Relaxed structures from a DFT study of an ordered monolayer of the carboxylic acid C13H10O2 (R-COOH → RCOO* + ½ H2, R = biphenyl-4-yl) on bare NiAl(110)

They can include metastable forms, forms that only their symmetry keeps from distorting, and reference structures, such as a clean host or a free molecule. Many lattices were held, and may come from another functional. Learned potentials proposed many of the starting structures, and made any amorphous part.

A slab (16 Al, 26 C, 18 H, 16 Ni and 4 O atoms), relaxed in rev-vdW-DF2 with the first 16 atoms held:
80
Lattice="-5.7149 4.0411 0 -5.7149 -4.0411 0 0 0 36" pbc="T T F"
Ni -5.715 -2.02 1
Ni -2.857 -2.02 1
Al -10.001 0 1
Al -7.144 0 1
Al -4.286 0 1
Al -1.429 0 1
Ni -5.715 2.021 1
Ni -2.857 2.021 1
Al -7.144 -2.021 3.021
Al -4.286 -2.021 3.021
Ni -8.572 0 3.021
Ni -5.715 0 3.021
Ni -2.857 0 3.021
Ni 0 0 3.021
Al -7.144 2.021 3.021
Al -4.286 2.021 3.021
Al -9.994 -0.003 5.009
Al -7.15 -0.003 5.008
Al -4.279 -0.003 5.01
Al -1.435 -0.003 5.008
Ni -5.714 -2.024 5.097
Ni -8.573 2.019 5.05
Ni -5.714 2.017 5.097
Ni -2.858 2.019 5.05
Ni -8.569 -0.01 6.901
Ni -5.714 -0.005 6.851
Ni -2.854 -0.01 6.902
Ni -5.714 4.036 6.85
Al -7.158 -2.032 7.343
Al -4.263 -2.041 7.341
Al -7.158 2.009 7.342
Al -4.263 2.001 7.341
O -4.574 -2.022 9.203
O -6.833 -1.888 9.2
O -4.575 2.021 9.204
O -6.834 2.156 9.199
C -5.699 -1.862 9.804
C -5.7 2.182 9.804
H -7.665 -0.734 11.245
H -1.952 -0.73 11.244
C -5.687 -1.593 11.253
C -5.689 2.45 11.252
H -3.693 -2.368 11.539
H -3.696 1.674 11.539
C -6.802 -0.996 11.862
C -6.804 3.049 11.861
C -4.552 -1.896 12.022
C -4.555 2.147 12.022
C -6.779 -0.71 13.222
C -1.067 -0.707 13.221
C -4.544 -1.616 13.383
C -4.547 2.427 13.383
H -7.631 -0.201 13.682
H -1.919 -0.198 13.681
H -3.671 -1.882 13.985
C -5.655 -1.021 14.008
H -3.674 2.16 13.986
C -5.658 3.023 14.008
H -9.397 0.182 15.44
H -3.679 0.185 15.437
C -5.644 -0.719 15.455
C -5.648 3.322 15.455
H -7.6 -1.569 15.821
H -7.605 2.474 15.82
C -10.256 -0.097 16.057
C -4.537 -0.095 16.055
C -6.744 -1.05 16.263
C -6.75 2.993 16.262
C -10.257 0.204 17.418
C -4.539 0.209 17.416
C -6.736 -0.768 17.629
C -6.741 3.273 17.628
H -9.399 0.719 17.857
H -3.681 0.726 17.854
H -7.592 -1.055 18.244
H -1.883 -1.055 18.243
C -5.637 -0.13 18.209
C -5.642 3.908 18.21
H -5.643 -3.938 19.276
H -5.638 0.107 19.275

A slab (16 Al, 26 C, 18 H, 16 Ni and 4 O atoms), relaxed in rev-vdW-DF2 with the first 16 atoms held:
80
Lattice="5.7149 0 0 0 8.0821 0 0 0 36" pbc="T T F"
Al 1.429 0 1
Al 4.286 0 1
Ni 0 2.021 1
Ni 2.857 2.021 1
Al 1.429 4.041 1
Al 4.286 4.041 1
Ni 0 6.062 1
Ni 2.857 6.062 1
Ni 0 0 3.021
Ni 2.857 0 3.021
Al 1.429 2.021 3.021
Al 4.286 2.021 3.021
Ni 0 4.041 3.021
Ni 2.857 4.041 3.021
Al 1.429 6.062 3.021
Al 4.286 6.062 3.021
Al 1.435 0.002 5.015
Al 4.28 0.003 5.016
Al 1.435 4.043 5.016
Al 4.28 4.043 5.015
Ni 0 2.023 5.105
Ni 2.856 2.022 5.057
Ni 2.857 6.063 5.058
Ni 5.714 6.064 5.104
Ni 0 0.005 6.854
Ni 2.857 0.008 6.906
Ni 2.859 4.048 6.907
Ni 5.714 4.045 6.854
Al 1.448 2.038 7.354
Al 4.269 2.028 7.358
Al 1.447 6.078 7.351
Al 4.268 6.07 7.352
O 4.591 1.894 9.217
O 1.135 2.029 9.216
O 4.588 5.941 9.21
O 1.132 6.071 9.212
C 0.011 1.876 9.821
C 0.007 5.922 9.816
H 3.762 0.776 11.292
C 0.027 1.632 11.273
H 3.754 4.822 11.28
C 0.02 5.677 11.267
H 2.023 2.409 11.535
H 2.015 6.454 11.534
C 4.63 1.046 11.898
C 4.621 5.092 11.889
C 1.166 1.946 12.031
C 1.157 5.991 12.028
C 4.661 0.781 13.263
C 4.648 4.825 13.253
C 1.184 1.687 13.396
C 1.17 5.731 13.393
H 3.812 0.28 13.736
H 3.797 4.325 13.724
C 0.077 1.101 14.037
H 2.061 1.961 13.988
C 0.061 5.145 14.03
H 2.046 6.005 13.987
H 2.049 3.958 15.45
C 0.103 0.816 15.487
C 0.084 4.859 15.48
H 2.067 7.994 15.452
H 3.866 1.669 15.87
H 3.845 5.709 15.858
C 1.217 0.198 16.078
C 1.198 4.243 16.074
C 4.728 1.154 16.306
C 4.706 5.197 16.296
C 1.212 3.954 17.438
C 1.235 7.991 17.442
C 4.755 0.887 17.674
C 4.73 4.929 17.664
H 2.075 3.444 17.872
H 2.099 7.48 17.874
C 0.147 0.255 18.246
C 0.121 4.3 18.238
H 3.906 1.179 18.298
H 3.879 5.221 18.285
H 0.16 0.029 19.315
H 0.133 4.074 19.307

A slab (16 Al, 26 C, 18 H, 16 Ni and 4 O atoms), relaxed in rev-vdW-DF2 with the first 16 atoms held:
80
Lattice="2.8575 8.0821 0 -5.7149 0 0 0 0 36" pbc="T T F"
Al -4.286 0 1
Al -1.429 0 1
Ni -2.857 2.021 1
Ni 0 2.021 1
Al -1.429 4.041 1
Al 1.429 4.041 1
Ni -2.858 6.062 1
Ni 0 6.062 1
Ni -2.857 0 3.021
Ni 0 0 3.021
Al -4.286 2.021 3.021
Al -1.429 2.021 3.021
Ni -2.857 4.041 3.021
Ni 0 4.041 3.021
Al -1.429 6.062 3.021
Al 1.429 6.062 3.021
Al -4.286 0 5.002
Al -1.43 0 5.03
Al -1.425 4.039 5.008
Al 1.425 4.04 5.009
Ni -2.859 2.01 5.119
Ni 0.001 2.026 5.053
Ni -2.854 6.07 5.118
Ni 0 6.055 5.052
Ni -5.682 0.028 6.884
Ni -2.856 4.038 6.85
Ni -0.003 4.036 6.894
Ni -0.034 8.051 6.887
Al -1.412 2.003 7.337
Al 1.41 6.062 7.323
Al -4.297 2.03 7.368
Al -1.419 6.04 7.364
O -1.709 2.008 9.2
O -3.966 2.187 9.224
O -1.753 5.99 9.225
O 1.704 6.149 9.181
C -2.825 2.174 9.817
C -2.89 6.114 9.811
C -2.787 2.389 11.275
C -2.913 6.254 11.277
H 0.792 7.031 11.306
H 0.935 3.212 11.357
H -0.778 1.634 11.482
H -0.904 5.513 11.539
C -3.898 2.936 11.939
C 1.656 6.753 11.913
C -1.631 2.073 12.004
C -1.781 5.928 12.041
C -3.845 3.162 13.309
C 1.651 6.939 13.29
C -1.594 2.283 13.378
C -1.798 6.112 13.417
H 1.025 3.641 13.81
H 0.777 7.389 13.768
H -0.709 1.983 13.945
H -0.926 5.828 14.011
C -2.696 2.836 14.055
C -2.935 6.629 14.067
C -2.639 3.088 15.509
H -0.647 3.926 15.459
C -2.939 6.865 15.525
H -0.974 7.774 15.56
H 0.808 6.021 15.841
H -4.612 2.298 15.915
C -1.495 3.656 16.094
C -1.836 7.463 16.158
C -3.725 2.772 16.342
C 1.665 6.512 16.311
C -1.443 3.915 17.462
C -1.847 7.706 17.531
C -3.663 3.008 17.715
C 1.659 6.748 17.684
H -0.553 4.385 17.888
H -3.845 0.112 17.995
H -4.511 2.729 18.346
C -2.526 3.588 18.28
H 0.791 6.453 18.279
C -2.956 7.35 18.3
H -2.485 3.79 19.353
H -2.965 7.54 19.376

A slab (20 Al, 26 C, 18 H, 20 Ni and 4 O atoms), relaxed in rev-vdW-DF2 with the first 20 atoms held:
88
Lattice="2.8575 8.0821 0 -5.7149 4.0411 0 0 0 36" pbc="T T F"
Ni -2.857 2.021 1
Ni 0 2.021 1
Al -4.286 4.041 1
Al -1.429 4.041 1
Al 1.429 4.041 1
Ni -2.857 6.062 1
Ni 0 6.062 1
Al -1.429 8.082 1
Al 1.429 8.082 1
Ni -2.858 10.103 1
Ni 0 0 3.021
Al -1.429 2.021 3.021
Ni -2.857 4.041 3.021
Ni 0 4.041 3.021
Al -4.286 6.062 3.021
Al -1.429 6.062 3.021
Al 1.429 6.062 3.021
Ni -2.857 8.082 3.021
Ni 0 8.082 3.021
Al -1.429 10.103 3.021
Ni -0.005 2.013 5.017
Al -4.29 4.04 5.019
Al -1.423 4.038 5.022
Al 1.426 4.036 5.02
Ni -2.853 6.066 5.025
Al -1.438 8.079 5.028
Al 1.437 8.081 5.018
Ni -2.86 2.026 5.122
Ni 0.006 6.054 5.132
Ni -2.86 10.102 5.082
Ni -0.007 4.001 6.908
Ni -2.847 4.054 6.886
Ni -2.881 8.075 6.923
Ni 0.011 8.084 6.87
Ni -2.859 12.109 6.919
Al -4.292 6.044 7.193
Al -1.392 1.987 7.422
Al -1.465 6.049 7.365
Al 1.432 6.037 7.383
Al -1.441 10.074 7.354
O -1.166 6.224 9.218
O 1.095 6.156 9.235
O -1.129 10.324 9.197
O -1.727 2.15 9.293
C -2.87 2.459 9.797
C -0.035 6.366 9.813
H -4.816 4.1 10.585
C -2.915 3.197 11.071
C -0.023 6.882 11.191
H -2.119 7.402 11.175
C -4.014 4.034 11.324
H 2.082 6.498 11.473
C -1.189 7.437 11.747
H -0.99 2.527 11.767
C 1.177 6.917 11.919
C -1.853 3.159 11.987
C -4.046 4.806 12.478
H -4.881 5.494 12.626
C -1.142 8.042 12.998
C -1.919 3.895 13.165
C 1.209 7.508 13.176
C -3.02 4.734 13.44
H -2.058 8.46 13.425
H 2.158 7.554 13.718
C 0.058 8.098 13.734
H -1.11 3.802 13.894
H -1.35 10.277 14.545
H 0.432 1.635 14.651
C -3.116 5.506 14.699
H -0.984 5.533 15.098
C 0.113 8.765 15.051
C -4.366 5.939 15.185
C -0.698 9.881 15.327
C -1.974 5.825 15.457
H 1.605 7.427 15.879
C 0.981 8.308 16.059
C -4.47 6.672 16.366
C -2.077 6.549 16.644
C -0.645 10.517 16.567
H 0.259 2.945 16.719
H -4.12 3.318 16.749
C -3.324 6.982 17.102
H -1.173 6.798 17.203
C 1.03 8.939 17.302
C -2.641 1.964 17.561
H -3.399 7.556 18.028
H 1.706 8.563 18.073
H -2.599 2.462 18.532

A slab (20 Al, 26 C, 18 H, 20 Ni and 4 O atoms), relaxed in rev-vdW-DF2 with the first 20 atoms held:
88
Lattice="-8.5724 8.0821 0 -2.8575 -4.0411 0 0 0 36" pbc="T T F"
Ni -2.857 -2.02 1
Al -4.286 0 1
Al -1.429 0 1
Ni -8.572 2.021 1
Ni -5.715 2.021 1
Ni -2.858 2.021 1
Al -10.001 4.041 1
Al -7.144 4.041 1
Al -4.286 4.041 1
Ni -8.572 6.062 1
Al -4.286 -2.021 3.021
Al -1.429 -2.021 3.021
Ni -5.715 0 3.021
Ni -2.857 0 3.021
Ni 0 0 3.021
Al -7.144 2.021 3.021
Al -4.286 2.021 3.021
Ni -8.572 4.041 3.021
Ni -5.715 4.041 3.021
Al -7.144 6.062 3.021
Al -1.374 0.023 4.975
Al -7.162 4.024 5.016
Al -4.317 4.017 5.029
Al -10.01 4.061 5.027
Ni -8.555 6.079 5.033
Ni -2.846 -1.975 5.069
Al -4.276 0.023 5.093
Ni -8.615 2.013 5.128
Ni -5.757 1.977 5.098
Ni -2.817 2.04 5.122
Ni -2.622 0.039 6.874
Ni -5.792 3.994 6.922
Ni -8.59 4.074 6.9
Ni -2.842 -4.009 6.959
Ni -5.844 -0.024 6.966
Al -4.306 2.012 7.184
Al -9.963 6.063 7.2
Al -7.239 2.02 7.317
Al -4.226 -1.976 7.38
Al -7.196 6.061 7.403
O -4.881 0.799 8.642
O -4.147 -1.262 9.187
O -7.473 2.034 9.2
O -6.869 6.271 9.264
C -4.28 -0.021 9.473
C -8.568 2.341 9.806
H -4.315 2.575 10.218
C -3.774 0.534 10.723
C -3.877 1.917 10.974
C -8.453 2.963 11.137
H -10.443 3.802 11.103
H -6.426 2.288 11.43
H -3.103 -1.366 11.499
C -9.497 3.751 11.649
C -3.183 -0.294 11.695
C -7.233 2.905 11.829
C -3.407 2.448 12.165
H -6.316 -0.511 12.308
C -9.295 4.507 12.8
C -2.742 0.245 12.896
C -7.051 3.637 12.993
C -2.842 1.628 13.164
H -10.1 5.159 13.151
H -6.103 3.551 13.53
C -8.066 4.481 13.488
H -2.338 -0.429 13.656
H -6.364 0.005 14.275
H -8.549 1.416 14.409
C -2.361 2.206 14.437
C -7.834 5.298 14.699
C -5.643 -0.561 14.868
H -1.082 0.527 14.958
C -6.533 5.69 15.066
C -4.307 -2.529 15.256
H -9.918 5.384 15.285
C -8.899 5.689 15.53
C -5.167 -0.001 16.051
C -9.159 2.373 16.234
C -3.845 -1.976 16.449
H -5.506 0.993 16.353
H -8.141 2.678 16.49
C -8.668 6.42 16.696
C -4.262 -0.705 16.85
H -3.144 -2.545 17.065
C -7.368 6.777 17.06
H -9.513 6.706 17.328
H -3.889 -0.266 17.778
H -10.042 3.304 17.975

A slab (20 Al, 26 C, 18 H, 20 Ni and 4 O atoms), relaxed in rev-vdW-DF2 with the first 20 atoms held:
88
Lattice="-8.5724 8.0821 0 -2.8575 -4.0411 0 0 0 36" pbc="T T F"
Ni -2.857 -2.02 1
Al -4.286 0 1
Al -1.429 0 1
Ni -8.572 2.021 1
Ni -5.715 2.021 1
Ni -2.858 2.021 1
Al -10.001 4.041 1
Al -7.144 4.041 1
Al -4.286 4.041 1
Ni -8.572 6.062 1
Al -4.286 -2.021 3.021
Al -1.429 -2.021 3.021
Ni -5.715 0 3.021
Ni -2.857 0 3.021
Ni 0 0 3.021
Al -7.144 2.021 3.021
Al -4.286 2.021 3.021
Ni -8.572 4.041 3.021
Ni -5.715 4.041 3.021
Al -7.144 6.062 3.021
Al -1.398 0.007 5.013
Ni -8.602 1.992 5.005
Al -9.985 4.028 5.025
Al -7.174 4.018 5.008
Ni -8.578 6.044 5.044
Ni -2.826 -2.019 5.123
Al -4.305 -0.014 5.066
Ni -5.704 2.001 5.126
Ni -2.858 2.028 5.113
Al -4.287 4.027 5.065
Ni -2.781 0.007 6.874
Ni -11.377 4 6.913
Ni -5.834 4.008 6.912
Ni -5.74 -0.009 7.032
Ni -8.591 4.032 6.972
Al -7.235 2.01 7.126
Al -7.144 6.043 7.213
Al -4.231 -2.055 7.303
Al -4.266 1.962 7.296
Al -9.951 6.05 7.382
O -6.162 0.256 8.959
O -4.289 2.275 9.147
O -3.967 -1.925 9.164
O -1.706 -1.852 9.232
C -3.964 3.432 9.621
C -2.856 -1.76 9.797
H -7.207 1.873 10.536
C -4.431 3.802 10.973
C -2.919 -1.402 11.221
C -7.446 1.118 11.289
H -5.015 -1.864 11.387
H -0.829 -0.876 11.368
H -4.646 1.769 11.682
C -4.142 -1.464 11.904
C -1.782 -0.93 11.898
C -4.735 2.83 11.937
C -7.891 1.495 12.549
H -7.986 2.559 12.778
C -4.236 -1.044 13.222
C -1.888 -0.489 13.212
C -5.144 3.217 13.21
C -5.303 4.578 13.544
H -5.198 -1.137 13.729
H -1.002 -0.068 13.691
C -3.118 -0.522 13.904
H -5.381 2.445 13.947
H -9.502 2.81 14.264
C -5.72 4.995 14.901
C -9.245 2.175 15.116
H -5.409 0.19 15.227
C -3.245 -0.009 15.288
H -1.121 -0.062 15.733
C -4.506 0.307 15.831
H -4.903 3.248 15.894
C -5.438 4.192 16.021
C -2.116 0.19 16.106
C -9.602 2.582 16.4
H -10.107 3.541 16.543
C -4.634 0.791 17.132
C -5.806 4.594 17.304
C -2.241 0.687 17.402
H -5.63 1.023 17.519
C -6.458 5.813 17.502
C -3.501 0.987 17.925
H -1.346 0.837 18.011
H -5.572 3.951 18.157
H -6.738 6.134 18.507
H -3.597 1.373 18.942
